Simulation summary

When one Ti atom filling a single Zr vacancy 4.3 Å beneath the Si-terminated (021) facet of ZrSi₂ (cell axes ordered c < a < b) is calculated with RPBE on rescaled rev-vdW-DF2 geometries (remark: the same calculation in rev-vdW-DF2 missed its lab check on pure metals), the reaction energy ΔE for host + Ti(s) → Ti-substituted host + Zr(s) is 0.59 eV and the impurity segregation energy, E(this site) − E(same site type 4.6 Å deep) is 0.06 eV.